near-interface Si dangling bond (back-bonds: 2 Si, 1 O) + H, Hf0.5Zr0.5O2/SiO2/Si(001), 0.5 Å inside the Si from interface 4, where its bottom (001) surface meets SiO2
functional: HISS
remark: one site in one model; a lower structure may be missing; the same calculation in HSE06 missed its lab check
binding energy of H relative to a free H atom (positive if bound), charge state 0 before and after binding: 3.70 eV
E_b vs. free H atom (E_F = E_V of Si, positive if bound): 3.34 eV
energy required to remove H as a free atom with E_F at the center of the Si bandgap: 3.70 eV
E_bind (isolated H atom reference, E_F = E_CBM(Si), > 0 if bound): 3.70 eV

N replacing O, plus added H, near the interface of an amorphous Al2O3 layer on amorphous InGaZnO4, 2.7 Å into the a-InGaZnO4 from interface 2
functional: HISS
remark: one site in one model; the defect moves or rebonds away from this site; an unsure charge correction; the passivant doesn't stay bonded at the defect; a nearby site is lower; a lower state of another sort isn't counted; includes a wider rearrangement of the stack; not checked against measurements
binding energy of H relative to a free H atom (positive if bound), charge state +5 before and after binding: 3.57 eV
dissociation energy for release of a free H atom, E_F = E_VBM of a-InGaZnO4: 5.55 eV
dissociation energy for release of a free H atom, E_F at midgap of a-InGaZnO4: 3.63 eV

C replacing O, plus added H, near the interface of an amorphous Al2O3 layer on amorphous InGaZn4O7, 0.3 Å into the a-Al2O3 from interface 1
functional: HISS
remark: one site in one model; includes a wider rearrangement of the stack; not checked against measurements
binding energy of H relative to a free H atom (positive if bound), charge state +4 before and after binding: 1.76 eV
binding energy of H relative to a free H atom (positive if bound), charge state +3 before and after binding: 3.04 eV
binding energy of H relative to a free H atom (positive if bound), charge state +2 before and after binding: 1.61 eV
E_bind of H (isolated-atom reference, positive = stable against loss of the atom), E_F at the amorphous InGaZn4O7 CBM: 3.50 eV